First-principles data

PBEsol ΔSCF on r2SCAN+rVV10 geometries run on silanol-terminated SiO₂ (α-cristobalite, (101) face) with 4.9 single ≡Si–OH sites per nm², C atom (in C4H13N2Zr; bonded to 3 H and N; C-N 1.44 Å) of the adsorbed product of the step O-Zr(NMe2)3* → O-ZrH(NMe2)2* + MeN=CH2 (earlier: Zr(NMe2)4 binds at O-H and loses NMe2 as HNMe2), 0.61 nm⁻² coverage (remark: not checked against measurements; the product may have lower forms) finished: core-level C 1s binding-energy shift (relative to C bonded to 3 H and N in gaseous Zr(NMe2)4) = 0.45 eV
ωB97M-V//r2SCAN+rVV10 run on otherwise H-passivated Si(001)-2×1 surface with rebonded SB steps, reaction B(CH3)3(g) → B(CH3)2* + CH3* (dissociative adsorption) at two neighbouring rebonded atoms at a step's foot (bare Si and bare Si), 4.73 nm² simulation cell (remark: not checked against measurements) finished: adsorption energy before reaction (negative if bound) = -0.73 eV, reaction energy (from the separated reactants to the product) = -2.69 eV
LAK on r2SCAN geometries run on a-In-Ga-O (cation ratio In:Ga = 3:1), Ga atom (bonded to 5 O; to 4 O without the defect; 1.94 Å from the defect) at an O vacancy (charge +2; the missing O was bonded to 3 In and 1 Ga; nearest metals Ga at 1.9 Å, In at 2.3 Å, In at 2.5 Å, In at 2.5 Å and In at 3.4 Å) (remark: such values missed their lab check; a learned potential made the glass; includes a lasting rearrangement of the glass) finished: quadrupole coupling C_Q of ⁷¹Ga = 22.0 MHz
rev-vdW-DF2 run on Ni/Si-terminated NiSi(111) with adsorbed SiCl₄ (remark: this method missed its lab check on binding energies) finished: harmonic free energy of adsorption at 10 Pa (200 °C) = 0.77 eV, harmonic free energy of adsorption at 10 Pa (300 °C) = 1.00 eV, harmonic free energy of adsorption at 10 Pa (400 °C) = 1.22 eV
LDA on r2SCAN+rVV10 geometries run on freestanding (001) film of orthorhombic TiO₂ (brookite, space group Pbca) with a thickness of 6 cation layers, planes indexed using lattice constants 9.2, 5.4, 5.1 Å, after adsorption of 7 H₂O on each face of the 50 Å² cell (remark: the same calculation in r2SCAN+rVV10 missed its lab check) finished: surface energy (mean of both faces, relative to the crystal and free H2O at 0 K) = -1.59 J/m2, energy change from the bare film (per H2O taken up, negative if favorable) = -1.297 eV
r2SCAN+rVV10 run on B-Lu co-doped wurtzite AlN with 4.17% B and 4.17% Lu on the cation sites, zero stress, one Al₄₄B₂Lu₂N₄₈ special quasirandom structure (SQS) (remark: this method missed its lab check) finished: optical permittivity perpendicular to c = 4.36, optical permittivity along c = 4.52
scalar-relativistic ωB97M-V run on isolated neutral Li–Co atom pair, lowest state found, head-on (180° c.m. scattering), c.m. energies (remark: not checked against measurements) finished: distance of closest approach (at 1 eV) = 1.533 Å, distance of closest approach (at 3 eV) = 1.333 Å, distance of closest approach (at 10 eV) = 1.055 Å, distance of closest approach (at 30 eV) = 0.829 Å, distance of closest approach (at 100 eV) = 0.606 Å, distance of closest approach (at 300 eV) = 0.4159 Å
HSE06 on r2SCAN geometries run on amorphous In-Zn oxide (In:Zn = 1:3), O atom (neighbours Zn at 1.95 Å (which has 3 O), Zn at 1.98 Å (4 O), In at 2.09 Å (5 O), In at 2.13 Å (6 O); 2.78 Å from the defect) at an O vacancy (charge 0; the missing O was bonded to 2 In and 2 Zn; nearest metals Zn at 1.6 Å, In at 2.0 Å, Zn at 2.2 Å, In at 2.6 Å and Zn at 2.7 Å) (remark: such values missed their lab check; a learned potential made the glass; it may ionize in a larger cell) finished: quadrupole coupling C_Q of ¹⁷O = 4.41 MHz, field-gradient asymmetry η = 0.38
harmonic transition-state theory on optB88-vdW//rev-vdW-DF2 run on surface step RuCl₂(CO)₃* + Al* ⟶ RuCl(CO)₃* + AlCl* on RuAl(100) terminated by Al (remark: the same calculation in rev-vdW-DF2 missed its lab check on barriers) finished: log10 of the backward rate constant in s⁻¹ (300 °C, per site at unit coverages) = 8.5
r2SCAN+rVV10 run on S atom adsorbed on the amorphous HfO₂ surface at 6.7 OH/nm², adsorbate density 0.84 nm^-2 (remark: one small patch, and a learned potential made the glass; a bond of the surface opens) finished: shortest bond from adsorbate S to surface O = 1.74 Å
harmonic free energies on optB88-vdW//rev-vdW-DF2 run on N overlayer of adatoms on Si-terminated Mo₅Si₃(110), periodic surface cell of 1.01 square nanometres (remark: not checked against measurements; rough, and ignores reactions; a lower bound, as no denser layer was counted) finished: equilibrium coverage (200 °C, under 10 Pa of N2) = 14.9 per nm², equilibrium coverage (300 °C, under 10 Pa of N2) = 14.9 per nm²
hybrid DFT (HSE06) run on baddeleyite (ZrO₂), oxygen divacancy (V_O–V_O), ground-state structure at each charge state q (remark: the supercell may bias an open shell's anisotropy; not checked against measurements) finished: slope of the formation energy with tensile biaxial strain in the (001) plane (charge -1, Fermi level at the valence band top) = -62 meV/%, slope of the formation energy with tensile strain under uniaxial stress along [100] (charge -1, Fermi level at the valence band top) = -57 meV/%
RPBE//rev-vdW-DF2 run on dissociation of adsorbed Al(CH₃)₂Cl into adsorbed Al(CH₃)₂ and Cl on the Al/Sc-terminated Al₃Sc(111) surface (remark: no saddle, as the path falls straight to the products) finished: energy of the proposed path's top above the adsorbed reactant = 0.23 eV, energy of the proposed path's top relative to the gas-phase reactant = -0.36 eV
scalar-relativistic MP2 run on isolated neutral Kr–Tc atom pair, zero of energy at infinitely separated atoms, lowest electronic state obtained (remark: not checked against measurements) finished: interaction energy (1.6 Å apart) = 15.94 eV, interaction energy (1.8 Å apart) = 7.345 eV, interaction energy (2.2 Å apart) = 1.851 eV, interaction energy (2.4 Å apart) = 1.028 eV, interaction energy (2.6 Å apart) = 0.641 eV, interaction energy (2.8 Å apart) = 0.409 eV
hybrid DFT (HSE06) run on Lu₃Ru [Pnma], r2SCAN cell and atomic positions, with b > a > c finished: product ρλ of resistivity and mean free path (constant mean free path, along a) = 56.6 ×10⁻¹⁶ Ω m², product ρλ of resistivity and mean free path (constant mean free path, along b) = 27.6 ×10⁻¹⁶ Ω m², product ρλ of resistivity and mean free path (constant mean free path, along c) = 48.7 ×10⁻¹⁶ Ω m², product ρλ of resistivity and mean free path (constant mean free path, from the conductivity's mean over directions) = 40.3 ×10⁻¹⁶ Ω m²
B2GP-PLYP-D3(BJ)//ωB97X-D3(BJ) run on reaction BeCl₂(g) + e⁻ → BeCl⁺(g) + Cl⁻(g) + e⁻ (remark: not checked against measurements) finished: thermochemical threshold energy at 0 K = 10.64 eV